- low-density a-InGaZnO4 (ρ = 5.24 g/cm³), metal with a share of the trapped electrons at interstitial H (charge -1; with two electrons trapped on metals): LAK on r2SCAN geometries (remark: such values missed their lab check, which had only other elements; a learned potential made the glass; some sites may ionize in a larger cell; some sites aren't minima in HSE06; most sites include a lasting rearrangement of the glass; most sites are probably less stable than at charge +1) average absolute ¹¹⁵In quadrupole coupling constant C_Q over 35 sites occupied by In 309 MHz, min abs(C_Q) for ¹¹⁵In over 35 sites where that atom is In 103 MHz, magnitude of the ¹¹⁵In NQCC C_Q, highest of 35 In-occupied sites 473 MHz, spread (1 s.d.) in the absolute value of the nuclear quadrupole coupling constant C_Q of ¹¹⁵In among 35 sites where the atom is indium 90 MHz, ¹¹⁵In NMR quadrupolar coupling magnitude abs(C_Q), averaged over the 20 sites with 3 In–O bonds each 325 MHz, ¹¹⁵In NMR quadrupolar coupling magnitude abs(C_Q), averaged over the 13 sites with 4 In–O bonds each 286 MHz
- W at the coincidence interface of Cu(111) with bcc Ta(110), one solute atom per 0.78 nm², matched at 14:10 surface cells, rotated by 10.2°, Ta strained by 3.1% and -2.7%: RPBE (remark: not checked against measurements; an idealized interface, with no sites tried inside the Ta) ΔE_seg for the most stable segregation site, bulk Cu substitutional reference (negative = attractive) -1.15 eV
- N_O in amorphous Ga-Zn oxide (Ga:Zn = 1:5), at an O site with original bond lengths of 1.88 and 1.90 Å (Zn–O) and 1.98 Å (Ga–O): r²SCAN (remark: a learned potential made the glass; not checked against measurements, and a related check on crystals missed; one site in one model; includes a lasting rearrangement of the glass) reaction energy for filling the oxygen vacancy with ½N2 (charge state 0 → -1, Fermi level at the CBM, negative if favorable) 1.23 eV, reaction energy for filling the oxygen vacancy with ½N2 (charge state +2 → -1, Fermi level at the CBM, negative if favorable) 1.06 eV
- ferroelectric Pca21-phase HfO2 with uncompensated V_O (1.56% of O sites), (001) layer strained -2% along both in-plane axes, Hf32O63 cell, single ferroelectric domain, long axis labeled 1, polarized along axis 3 relative to the fluorite structure: r²SCAN (remark: not checked against measurements) stiffness coefficient C44 101 GPa, stiffness coefficient C55 107 GPa, stiffness coefficient C66 156 GPa
- decomposition of adsorbed Mo(CH3)Cl to adsorbed MoCl and adsorbed CH3 on the Mo(321) surface: harmonic transition-state theory on r2SCAN+rVV10//rev-vdW-DF2 (remark: the same calculation in rev-vdW-DF2 missed its lab check on barriers) log10 of the rate constant of the forward reaction in s⁻¹ at 200 °C 10.9, log10 of the rate constant of the forward reaction in s⁻¹ at 300 °C 11.2, log10 of the rate constant of the forward reaction in s⁻¹ at 400 °C 11.5, log10 of the backward rate constant in site⁻¹ s⁻¹ at 300 °C and unit coverages 6.8
- substrate-free ZrO2 film with a thickness of 6 cation layers, cut parallel to the (010) plane of the polar Pca21 crystal, polarization along c, NH3 adsorbed on both sides, 1 per side per 27 Å² surface cell: r2SCAN+rVV10 (remark: the same calculation in HSE06 missed its lab check; sensitive to the arrangement of H; the k-mesh can miss a band edge) ionization energy (IE) from the bulk VBM to the mean vacuum level of the two faces 5.67 eV
- diamond cubic silicon, Mg interstitial, charge +2, atom: Mg with 10 Si at 2.50 to 2.78 Å, part of the defect: PBEsol ΔSCF on r2SCAN geometries (remark: such values missed their lab check, which had only other elements; one k-point can split like atoms by about 0.3 eV; the frozen core may make Mg's shifts 10 to 20% too large; less sure, as charge may have moved towards the hole) Mg 2p XPS chemical shift vs. Mg on the Si site (q = -2) 3.64 eV
- loss of one Cl atom from adsorbed SiH2Cl to the Ni/Si-terminated NiSi(111) surface, leaving SiH2* and Cl*: rev-vdW-DF2 (remark: not checked against measurements) reaction energy for separately adsorbed reactants and products -0.50 eV